[LDA] tetragonal VCo₆Ge (P4/mmm), biaxial ε∥ = -0.5%, (001) plane: net magnetic moment μ = 0.44 μB/atom
[LDA] tetragonal InMn₂Rh₃ (P4/mmm): net magnetic moment μ = 1.38 μB/atom
[HSE] cubic MgTaCo₂ (Fm3̄m), lattice parameters set to MgTaIr₂ values: net magnetic moment μ = 0.71 μB/atom
[GGA-PBEsol] tetragonal Cr₄IrRhSi₂ (P4̄m2) (remark: doubtful): net magnetic moment μ = 0.25 μB/atom